Simulation summary

formula  space group  case  theory  remark  result
amorphous InGaZnO4  -  Ga atom (neighbours O at 1.81, 1.84, 1.86 and 1.91 Å; nearest metal Zn at 3.10 Å; 2.97 Å from the defect) at interstitial H (charge 0; as H on metal; nearest metals Zn at 1.6 Å, In at 2.0 Å, Zn at 2.5 Å, Zn at 2.7 Å and Ga at 3.0 Å)  HSE06 on r2SCAN geometries  a learned potential made the glass; the structure isn't a minimum in HSE06; this method's Ga and In couplings were 30 to 70% too small in two measured radicals; the isotropic part lacks core polarization; this form is never the stable one in HSE06  isotropic hyperfine parameter for ⁶⁹Ga -20.2 MHz; principal value of A(⁶⁹Ga) with the smallest magnitude -19.9 MHz; gallium-69 principal hyperfine parameter A of intermediate magnitude -20.0 MHz; largest-magnitude ⁶⁹Ga A-tensor principal component -20.6 MHz
4H-SiC  P63mc  interstitial H  DD-RSH-CAM  a lower state may be missing; this method missed its lab check  most positive thermodynamically stable charge state 1 e; lowest charge state that is stable -1 e
amorphous In-Zn oxide (In:Zn = 1:3)  -  Zn atom (bonded to 4 O at 1.90 to 2.05 Å) (the higher in coupling of 2 such), defect-free, quenched sample 3  r2SCAN with semicore states  such values missed their lab check; a learned potential made the glass; the sign means little, as η is near 1  C_Q(⁶⁷Zn) 16.4 MHz
[In(C6H8N3O2)(H2O)3]2+ cation in aqueous media  -  octahedral, singlet, ligand bound by 1 amine N, 1 carboxyl O and 1 ring N, protonated at ring N; ligand, in any protonation state: L-histidinate  ωB97M-V/SMD//B3LYP-D4 with no outer waters  -  IAO-derived charge on the indium atom 1.62 e; intrinsic atomic orbital charge on the L-histidinate ligand -0.19 e; average intrinsic atomic orbital (IAO) charge per coordinated water molecule 0.19 e; net atomic charge of the most positive H from IAO population analysis 0.447 e
amorphous indium gallium zinc oxide with an atomic ratio of In:Ga:Zn = 10:1:1  -  In atom (bonded to 6 O; 2.65 Å from the defect) at interstitial H (charge +1; as a hydroxyl; nearest metals In at 2.5 Å, In at 2.7 Å, Zn at 2.7 Å, In at 2.9 Å and In at 3.1 Å)  LAK on r2SCAN geometries  such values missed their lab check, which had only other elements; a learned potential made the glass  C_Q(¹¹⁵In) -136 MHz
bare RuAl(110) surface  -  O atom (bonded to H and C) of intact adsorbed hexafluoroacetylacetone (enol), coverage = 1.00/nm2  PBEsol ΔSCF on r2SCAN+rVV10 geometries  not checked against measurements  core-level O 1s binding-energy shift (relative to O bonded to H and C in gaseous Hhfac, after adding the adsorbate-free surface's work function) -2.83 eV
amorphous indium gallium zinc oxide with an atomic ratio of In:Ga:Zn = 1:3:6  -  Ga atom (bonded to 4 O at 1.84 to 1.90 Å), quenched sample no. 2, free of defects  HSE06 on r2SCAN geometries  such values missed their lab check; a learned potential made the glass  gallium-71 quadrupolar coupling C_Q 14.2 MHz
free-standing InSe monolayer with an Cl adatom  -  -  HSE06 hybrid DFT  such sites, shapes and spins missed their lab check  Bader charge on Cl (q = 0) -0.60 e; net magnetic moment from spin at q = -1 0.0 μ_B; shortest Cl–In bond length, charge state -1 2.39 Å; elevation of the chlorine atom above the sheet's outer plane of atoms with charge -1 2.83 Å; Bader charge on Cl (q = -1) -0.65 e